Calculated properties

MgScNb2N4 (space group P2/m, monoclinic), O atom occupying a N lattice site (O_N) (next to 2 Mg, 3 Nb and 1 Sc), 1 in 16
functional: r²SCAN
remark: doubtful: the cells may differ in a second way, such as a distortion that only some of them made, so their differences needn't come from the stated change
lattice constant a: 5.360 Å
cell length b: 3.072 Å
unit-cell parameter c: 5.511 Å
average distance from the dopant site to its 6 nearest neighbors: 2.301 Å
relative change in volume per atom: 0.733 %

MgCd6ZnSe8 (space group P-42m, tetragonal), S atom occupying a Se lattice site (S_Se) (next to 3 Cd and 1 Mg), 1 in 16
functional: r²SCAN
lattice constant a: 6.035 Å
unit-cell parameter c: 12.06 Å
average distance from the dopant site to its 4 nearest neighbors: 2.540 Å
relative change in volume per atom: -0.817 %

WPdNi6 (space group P4/mmm), Pt substituting for Pd, 1 in 4
functional: PBEsol
lattice constant a: 3.589 Å
unit-cell parameter c: 7.156 Å
average distance from the dopant site to its 12 nearest neighbors: 2.561 Å
relative change in volume per atom: 0.171 %

Ti3Ta2Al2C3 (space group R3m)
functional: r²SCAN
lattice constant a: 3.083 Å
unit-cell parameter c: 48.73 Å

Ca2Cu3NiAs4 (space group P-4m2, tetragonal)
functional: r²SCAN
lattice constant a: 4.167 Å
unit-cell parameter c: 9.965 Å
calculated density: 6.039 g/cm^3
nearest-neighbor distance averaged over all atoms: 2.564 Å
mean Cu–neighbor distance (4 nearest neighbors): 2.447 Å

MgLaRhSi2 (space group F222, orthorhombic)
functional: r²SCAN
lattice constant a: 5.895 Å
cell length b: 5.898 Å
unit-cell parameter c: 10.85 Å
calculated density: 5.675 g/cm^3
nearest-neighbor distance averaged over all atoms: 2.637 Å
mean Mg–neighbor distance (4 nearest neighbors): 2.566 Å

MgAl2GeN4 (space group I-42m)
functional: r²SCAN
lattice constant a: 4.501 Å
unit-cell parameter c: 8.716 Å
calculated density: 3.891 g/cm^3
nearest-neighbor distance averaged over all atoms: 1.900 Å
shortest interatomic distance: 1.868 Å

CaAu5Ga (space group I-4m2)
functional: r²SCAN
lattice constant a: 7.133 Å
unit-cell parameter c: 5.272 Å
calculated density: 13.55 g/cm^3
nearest-neighbor distance averaged over all atoms: 2.793 Å
mean Ga–neighbor distance (10 nearest neighbors): 2.844 Å

Sr2Sb2O2S3 (space group C2/m, monoclinic), N atom occupying a S lattice site (N_S) (10-fold site), 1 in 9
functional: r²SCAN
lattice constant a: 13.13 Å
cell length b: 3.838 Å
unit-cell parameter c: 9.476 Å
average distance from the dopant site to its 10 nearest neighbors: 2.869 Å
relative change in volume per atom: -3.193 %

NiAs-type AlP (space group P63/mmc), Sb substituting for P, 1 in 18
functional: r²SCAN
lattice constant a: 3.623 Å
unit-cell parameter c: 5.749 Å
average distance from the dopant site to its 6 nearest neighbors: 2.720 Å
relative change in volume per atom: 2.548 %

IrCo (space group P-3m1)
functional: PBEsol
lattice constant a: 2.644 Å
unit-cell parameter c: 8.256 Å
calculated density: 16.69 g/cm^3
nearest-neighbor distance averaged over all atoms: 2.492 Å
shortest interatomic distance: 2.418 Å

L12 TiIr3, Au atom occupying an Ir lattice site (Au_Ir), 1 in 24
functional: r²SCAN
lattice constant a: 3.858 Å
average distance from the dopant site to its 12 nearest neighbors: 2.762 Å
relative change in volume per atom: 0.544 %

Ni6InSn (space group P4/mmm, tetragonal), Co atom occupying a Ni lattice site (Co_Ni) (next to 2 In, 8 Ni and 2 Sn), 1 in 24
functional: PBEsol
lattice constant a: 3.681 Å
unit-cell parameter c: 7.362 Å
average distance from the dopant site to its 12 nearest neighbors: 2.600 Å
relative change in volume per atom: 0.075 %

Zr3Ni8Al (space group Cm, monoclinic)
functional: r²SCAN
lattice constant a: 8.361 Å
cell length b: 4.827 Å
unit-cell parameter c: 8.371 Å

ordered Mg0.25Zn0.75O (space group Cmcm, orthorhombic), Cu atom occupying a Mg lattice site (Cu_Mg), 1 in 4
functional: r²SCAN
lattice constant a: 7.820 Å
cell length b: 7.834 Å
unit-cell parameter c: 6.448 Å
average distance from the dopant site to its 4 nearest neighbors: 1.984 Å
relative change in volume per atom: 0.045 %

divanadium phosphide (space group Pnma, orthorhombic)
functional: r²SCAN
lattice constant a: 6.133 Å
cell length b: 3.262 Å
unit-cell parameter c: 7.522 Å